Computed values

compound	system	method	remark	result
gas-phase reaction Al(CH3CH(CH2)CH3)2(Me-amd) → Al(CH3CH(CH2)CH3)(Me-amd)(CH3) + CH3CHCH2	Me-amd: N,N'-dimethylacetamidinate	ωB97M-V//PBE0-D3(BJ)	this method missed its lab check on main-group barriers	one-step enthalpy of activation, 298 K 219.8 kJ mol⁻¹
gas-phase addition reaction of MoO₂Br₂ with NH₃ giving MoO(NH₂)(OH)Br₂	-	r2SCAN-D4//ωB97X-D3(BJ)	not checked against measurements	ΔH‡ (298 K, singlet path, vs. separated reactants) 82.1 kJ mol⁻¹
the gas-phase reaction MoOCl3 + SiH4 → Mo(O)HCl2 + SiH3Cl	-	PBE0-D3(BJ)	not checked against measurements	single-step enthalpy barrier at 298 K from separated reactants 42.0 kJ mol⁻¹; activation entropy at 298 K and 1 bar for a single step, relative to separated reactants -153 J/(mol K)
gas-phase reaction cod → cyclo[CH2CHCHCH2CHCHCHCH] + H2	cod: 1,5-cyclooctadiene	ωB97M-V//PBE0-D3(BJ)	this method missed its lab check on main-group barriers	one-step enthalpy of activation, 298 K 284.0 kJ mol⁻¹
gas-phase reaction HfI4 + SiH(OSiH3)3 → HfHI3 + SiI(OSiH3)3	second reactant: a molecular model of a hydride; surface modeled: silica	ωB97M-V//ωB97X-D3(BJ)	not checked against measurements; the saddle lies below the separated products; another of the model's groups binds in the highest saddle, which may lie too low	ΔH‡ (298 K, singlet path, vs. separated reactants) 52.4 kJ mol⁻¹
the gas-phase abstraction RhCl(CO)2 + CH3 → Rh(CO)2 + CH3Cl	-	ωB97M-V//ωB97X-D3(BJ)	this method missed its lab check on activation energies	doublet TS enthalpy relative to isolated reactants (T = 298 K) 29.2 kJ mol⁻¹
gas-phase reaction AlH2(Me-amd) → AlH2(CH3) + CH3NCNCH3	Me-amd: N,N'-dimethylacetamidinate	optB88-vdW//PBE0-D3(BJ)	the same calculation in ωB97M-V missed its lab check on main-group barriers; the saddle lies below the separated products; a bond opens before this saddle, over an unknown barrier	one-step enthalpy of activation, 298 K 224.9 kJ mol⁻¹
the gas-phase oxidative addition Ir(Me-amd)(CO)2 + NH3 → IrH(Me-amd)(NH2)(CO)2	Me-amd: N,N'-dimethylacetamidinate	PW6B95-D3(BJ)//ωB97X-D3(BJ)	the same calculation in ωB97M-V missed its lab check on activation energies	ΔH‡ (298 K, singlet path, vs. separated reactants) 155.4 kJ mol⁻¹
gas-phase reaction GeH3(nPr) → GeH2 + C3H8	-	ωB97M(2)//PBE0-D3(BJ)	the same calculation in ωB97M-V missed its lab check	Δ‡H at 298 K (one step) 253.2 kJ mol⁻¹
gas-phase reaction CoI2 + H2 → CoHI + HI	-	r2SCAN-D4//PBE0-D3(BJ)	not checked against measurements; the saddle lies below the separated products; spin-orbit coupling is treated only roughly; oxidative addition wasn't searched	single-step enthalpy barrier at 298 K from separated reactants 139.2 kJ mol⁻¹
exchange reaction TiBr₄(g) + SiH₂Cl₂(g) → TiBr₃Cl(g) + SiH₂BrCl(g)	-	r2SCAN-D4//ωB97X-D3(BJ)	not checked against measurements	ΔH‡ (298 K, singlet path, vs. separated reactants) 101.6 kJ mol⁻¹
gas-phase reaction SiH3(CH2tBu) → SiH2 + neopentane	-	ωB97M-V//PBE0-D3(BJ)	this method missed its lab check	Δ‡H at 298 K (one step) 289.8 kJ mol⁻¹; single-step Gibbs free energy barrier at 298 K and 1 bar 288 kJ mol⁻¹; single-step Gibbs free energy barrier at 500 K and 1 bar 286 kJ mol⁻¹; single-step Gibbs free energy barrier at 700 K and 1 bar 285 kJ mol⁻¹
gas-phase reaction GeMe3(OEt) → GeMe3(OH) + C2H4	-	CCSD(T)//PBE0-D3(BJ)	not checked against measurements	Δ‡H at 298 K (one step) 266.1 kJ mol⁻¹
gas-phase reaction RuO4 + SiH3OH → RuO3(OSiH3)(OH)	second reactant: a molecular model of a lone silanol, in its smallest model; surface modeled: silica	ωB97M-V//ωB97X-D3(BJ)	not checked against measurements	ΔH‡ (298 K, singlet path, vs. separated reactants) 119.1 kJ mol⁻¹
gas-phase reaction AlCl2(NEtMe) → AlCl2(NHMe) + C2H4	-	ωB97M-V//PBE0-D3(BJ)	not checked against measurements	Δ‡H at 298 K (one step) 312.1 kJ mol⁻¹; single-step Gibbs free energy barrier at 298 K and 1 bar 313 kJ mol⁻¹; single-step Gibbs free energy barrier at 500 K and 1 bar 314 kJ mol⁻¹; single-step Gibbs free energy barrier at 700 K and 1 bar 314 kJ mol⁻¹
the gas-phase reaction SiMeCl3 + HF → SiMeFCl2 + HCl	-	ωB97M-V//PBE0-D3(BJ)	not checked against measurements; the barrier from the reactants' complex may be much higher	single-step enthalpy barrier at 298 K from separated reactants 113.6 kJ mol⁻¹; one-step Gibbs free energy barrier at 298 K and 1 bar relative to the separated reactants 154 kJ mol⁻¹; one-step Gibbs free energy barrier at 500 K and 1 bar relative to the separated reactants 183 kJ mol⁻¹; one-step Gibbs free energy barrier at 700 K and 1 bar relative to the separated reactants 212 kJ mol⁻¹